First-principles data

| Formula | Case | Functional | Remark | C_Q(⁶⁷Zn) [MHz] |
|---|---|---|---|---|
| amorphous gallium-zinc oxide (1:5 Ga:Zn) | Zn atom (bonded to 4 O; 3.90 Å from the defect) at an O vacancy holding two H (charge +2; as one H on metal and a hydroxyl; the missing O was bonded to 4 Zn; nearest metals Zn at 1.9 Å, Zn at 1.9 Å, Zn at 2.3 Å, Zn at 2.9 Å and Zn at 3.1 Å) | HSE06 on r2SCAN geometries | such values missed their lab check; a learned potential made the glass | -44.4 |
| amorphous indium-zinc oxide (1:5 In:Zn) | Zn atom (bonded to 4 O; 3.98 Å from the defect) at interstitial H (charge +1; as a hydroxyl; nearest metals Zn at 2.4 Å, Zn at 2.4 Å, Zn at 2.6 Å, Zn at 2.6 Å and In at 2.7 Å) | LAK on r2SCAN geometries | such values missed their lab check; a learned potential made the glass | 13.6 |
| amorphous indium-zinc oxide (1:2 In:Zn) | Zn atom (bonded to 4 O at 1.88 to 1.96 Å), defect-free, melt-quenched sample 4 | HSE06 on r2SCAN geometries | such values missed their lab check; a learned potential made the glass | 19.1 |